[r2SCAN meta-GGA] InAl2As2P (P3m1): formation energy from the elements = -0.55 eV per atom
[DFT (PBE)] Sr2TiNbO6 (P4/mmm) (remark: doubtful: it includes the strain energy of another functional's geometry): formation energy from the elements = -3.14 eV per atom
[SCAN] orthorhombic PdGe (remark: doubtful: it includes the strain energy of another functional's geometry): formation energy from the elements = -0.52 eV per atom
[r2SCAN meta-GGA] NbSeTe, sheet (remark: doubtful: it includes the strain energy of another functional's geometry): formation energy from the elements = -0.69 eV per atom
[PET-MAD-S 1.6 (machine-learned potential)] Ge3Si2C7 (Cm): formation energy from the elements = 0.77 eV per atom
[MACE-MPA-0 (machine-learned potential)] MgPbTi2O6 (I4mm): formation energy from the elements = -2.69 eV per atom
[DFT (PBE)] TiWO5 (I4mm) (remark: doubtful: it includes the strain energy of another functional's geometry): formation energy from the elements = -2.41 eV per atom
[DFT-LDA] Al4TeSe2S (P3m1) (remark: doubtful: it includes the strain energy of another functional's geometry): formation energy from the elements = -0.62 eV per atom
[DFT (PBE)] NiCoCu2In2 (P-6m2): formation energy from the elements = 0.11 eV per atom
[DFT (PBE)] Hf3TaFe8 (P3m1): formation energy from the elements = -0.29 eV per atom
[revTPSS] HfVO4 (Pmn2_1) (remark: doubtful: it includes the strain energy of another functional's geometry): formation energy from the elements = -2.83 eV per atom
[DFT (PBE)] CeB2C2 (P4/mbm): formation energy from the elements = -0.48 eV per atom